Computed values

According to optB88-vdW//r2SCAN+rVV10, the reaction MoO2Cl2 → MoO2Cl* + Cl* at a full inhibitor layer of butylphosphonic acid (bound by BuPO3H2 + OH* → PC4H10O3* + H2O; 3.3 per nm²) on amorphous HfO2 film surface with an areal OH density of 6.7/nm² (1.19 nm² cell) (remark: not checked against measurements; one patch of a glass that a learned potential made) has a reaction energy from the separated reactants to the adsorbed products of -0.77 eV. According to RPBE//r2SCAN+rVV10, the reaction Si(nPr)Cl3 → SiC3H7* + Cl* + Cl* + Cl* (in which further bonds part too; Si(nPr)Cl3 = trichloro(propyl)silane) on clean Mo(110) (1.12 nm² cell) (remark: not checked against measurements; other bonds change too) has an E(adsorbed products) − E(separated reactants), with the surface annealed of -3.66 eV. According to r2SCAN+rVV10, the reaction Si-N + HF → Si-F + H-N of one molecule with one Si-N bond in amorphous-phase Hf2Si2O5N2 (at one 1.7 Å bond picked as typical, with the attacked Si bonded to 2 O and 2 N, and the leaving N to 3 Si at angles of 122° and 123° to the bond) (remark: this method missed its lab check on reaction energies; a learned potential made the glass; the search is unsure in glasses with a metal; the attacked bond doesn't fully break) has a reaction energy relative to the gas-phase molecule and the pristine glass (negative = exothermic) of -0.31 eV. According to r2SCAN+rVV10//rev-vdW-DF2, the reaction SiI* → I* + Si* on Si-terminated TaSi2(10-12) (remark: not checked against measurements; the surface itself rearranges) has a reaction energy E_rxn, non-interacting separate adsorbates of -0.29 eV. At the rev-vdW-DF2 level, the reaction Si3H8* → SiH3SiHSiH3* + H* on Si-terminated IrSi(011) (axes b < a < c) (remark: not checked against measurements; an adsorbate has partly split) shows a reaction energy E_rxn, non-interacting separate adsorbates of -2.08 eV. At the rev-vdW-DF2//r2SCAN+rVV10 level, the etch step *RuO3 + *O → RuO4(g) (the Ru is an adatom, and takes O from the terrace) on O-covered Ru(0001) (1.0 O atoms per nm² on the terrace) (1.01 nm² cell) (remark: not checked against measurements) shows an energy change of reaction through to fully separated products of 5.43 eV, an E_rxn to the adsorbed product state of 0.88 eV and a desorption energy of the product molecule of 4.55 eV. At the optB88-vdW//rev-vdW-DF2 level, the reaction ZrI4* + H* → ZrI3* + HI* on Si-terminated ZrSi2(021) (axes c < a < b) (remark: this method puts whole depositions too far uphill) shows a reaction energy E_rxn, non-interacting separate adsorbates of 1.13 eV. At the r2SCAN+rVV10//rev-vdW-DF2 level, the reaction CH3NH* → CH3* + NH* on Si-terminated PtSi(011) (axes b < a < c) (remark: not checked against measurements; the surface itself rearranges) shows a reaction energy E_rxn, non-interacting separate adsorbates of -0.15 eV. According to optB88-vdW//rev-vdW-DF2, the elementary step CH3C(CH3)NH* → CH3C(CH3)N* + H* at the Co/Si-terminated (100) surface of CoSi (remark: not checked against measurements) has a reaction energy E_rxn, non-interacting separate adsorbates of 0.09 eV. At the RPBE//rev-vdW-DF2 level, the reaction AlCl3* + CuI* → AlCl3I* + Cu* on the Al-terminated θ-CuAl2(001) surface (remark: this method puts whole depositions too far uphill; the surface itself rearranges) shows a reaction energy E_rxn, non-interacting separate adsorbates of 0.62 eV. At the r2SCAN on r2SCAN+rVV10 geometries level, the reaction Ge-O + H2O → Ge-OH + H-O of one molecule with one Ge-O bond in amorphous GeO2 (at one 1.75 Å bond picked as typical, with the attacked Ge bonded to 4 O, and the leaving O to 2 Ge at an angle of 132° to the bond) (remark: the same calculation in r2SCAN+rVV10 missed its lab check on reaction energies; a learned potential made the glass; the attacked bond doesn't fully break) shows a reaction energy relative to the gas-phase molecule and the pristine glass (negative = exothermic) of 0.29 eV. According to HSE06-D3(BJ)//r2SCAN+rVV10, the reaction N-H* + HfCl4 → N-HfCl3* + HCl at a full inhibitor layer of acetylacetone (enol) (bound by Hacac + NH2* → C5H7O2* + NH3; 3.4 per nm²) on amorphous Si3N4, surface groups: 4.3 NH2/nm² + 4.3 NH/nm² (1.16 nm² cell) (remark: not checked against measurements; its edge-sharing tetrahedra may be unusually reactive; one patch of a glass that a learned potential made; the slab has a lower form) has a ΔE, separated reactants → separated products of 1.01 eV. At the rev-vdW-DF2 level, the reaction CHNC* → CH* + CN* on Ir(111) (remark: not checked against measurements) shows a reaction energy E_rxn, non-interacting separate adsorbates of -0.62 eV. At the HSE06-D3(BJ)//r2SCAN+rVV10 level, the etch step (*Si)GeH3 + *Si-H → *Si + *Si + GeH4(g) (GeH4 leaving, with a neighbour's H; once the site has reacted with 2 H2) on Si0.5Ge0.5(100)(2×1) with two H per dimer (one on each atom) (at the Ge that starts bonded to H at 1.53, H at 1.53, H at 1.54 and Si at 2.39 Å, whose 2.39 Å bond breaks, 1.22 nm² cell) (remark: not checked against measurements; may include the relief of strain in an etched pit; one random arrangement of the alloy) shows a reaction energy (to the adsorbed products, before desorption) of 1.73 eV. At the optB88-vdW//rev-vdW-DF2 level, SiCl3CH2CHCH2* dissociation into CH2CHCH2* and SiCl3* on the Co/Si-terminated CoSi2(110) surface (remark: not checked against measurements) shows a reaction energy E_rxn, non-interacting separate adsorbates of -0.19 eV. At the RPBE//rev-vdW-DF2 level, the reaction SiH3SiH2* → SiH3* + SiH2* on Cu(111) (remark: not checked against measurements) shows a reaction energy E_rxn, non-interacting separate adsorbates of 0.03 eV. At the RPBE//rev-vdW-DF2 level, the reaction MoCl* + H* → Mo* + HCl* on Si-terminated hexagonal MoSi2(10-11) (remark: this method puts whole depositions too far uphill) shows a reaction energy E_rxn, non-interacting separate adsorbates of 2.18 eV. At the rev-vdW-DF2 level, CH3C(C)C(CH2)CH3(a) → CH3C(C)C(CH)CH3(a) + H(a) on the (110) face of CsCl-prototype RuSi terminated by both Ru and Si (remark: not checked against measurements) shows a reaction energy E_rxn, non-interacting separate adsorbates of 0.30 eV. At the HSE06-D3(BJ)//r2SCAN+rVV10 level, the reaction O-H* + MoOF4 → O-MoOF3* + HF on amorphous Al2O3 film surface with an areal OH density of 7.2/nm² (1.11 nm² cell) (remark: not checked against measurements; one patch of a glass that a learned potential made; other bonds change too; the slab has a lower form) shows a reaction energy from the separated reactants to the adsorbed products of -1.69 eV, a ΔE, separated reactants → separated products of -1.29 eV and a desorption energy E_des of the gas-phase product of 0.40 eV. At the rev-vdW-DF2 level, the reaction Mo(N(CH3)2)(NH3)* → Mo(N(CH3)2)(NH2)* + H* on Mo/N-terminated β-Mo2N(001) (remark: this method puts whole depositions too far uphill) shows a reaction energy E_rxn, non-interacting separate adsorbates of -1.08 eV. According to rev-vdW-DF2//r2SCAN+rVV10, the reaction MoCl4* → MoCl3* + Cl* (further dissociation; following MoCl5 → MoCl4* + Cl*; the grafted Mo is bonded to four W of the surface) on clean W(110) (1.13 nm² cell) (remark: not checked against measurements) has a ΔEr (product at best site found) of -0.12 eV. According to r2SCAN+rVV10, the reaction MoO2Br2 → MoO2Br* + Br* (opening one of the surface's Si-Si bonds) on Si(100)-2×1:H, with a single H on every dimer atom (1.18 nm² cell) (remark: not checked against measurements) has a reaction energy from the separated reactants to the adsorbed products of 0.15 eV. According to RPBE//rev-vdW-DF2, the reaction TiCpCl3* → TiCpCl2* + Cl* on Al-terminated Al3Ti(110) (remark: this method puts whole depositions too far uphill) has a reaction energy E_rxn, non-interacting separate adsorbates of -0.43 eV. At the optB88-vdW//rev-vdW-DF2 level, AlH(CH3)2* dissociation into AlH(CH3)* and CH3* on the Al/Ni-terminated NiAl(110) surface (remark: this method puts whole depositions too far uphill) shows a reaction energy E_rxn, non-interacting separate adsorbates of 0.39 eV.